Calculated properties

Crystal, Symmetry, System, Functional, Result
Li3RhH4, #63, "neutral Li self-interstitial (Li_i), 48-atom cell, from the pure elements", r2SCAN, formation energy -0.08 eV
LaCu4Ga, #216, "Ni-on-Cu substitution (Ni_Cu), 1 in 16", r2SCAN, a 7.218 Å; mean dopant-site bond length (CN = 6) 2.543 Å; volume change per atom -0.636 %